Simulation summary

| formula | space group | theory | C11 [GPa] | C12 [GPa] | C13 [GPa] | C33 [GPa] | C44 [GPa] | isotropic Poisson ratio (VRH) |
|---|---|---|---|---|---|---|---|---|
| tetragonal WFePt2 | P4/mmm | PBEsol | 549.5 | 80.59 | 185.0 | 406.6 | 156.3 | 0.275 |